hydroxylated monoclinic HfO2(-111), with 2.3 terminal OH and 2.3 bridging OH per nm², surface Hf atom (bonded to 6 O, and to N of the adsorbate; 1.7 Å below the adsorbate-free surface's top heavy atom; one of 2 alike) beside intact adsorbed Zr(NMe2)4, coverage 0.76 per nm²
functional: HSE06 ΔSCF on r²SCAN+rVV10 geometries
remark: its lab check passed, but had no case like this; at best metastable, as a reacted form is lower; less sure for a transition metal in a compound
core-level Hf 4f7/2 binding-energy shift (relative to the substrate's own line): -0.04 eV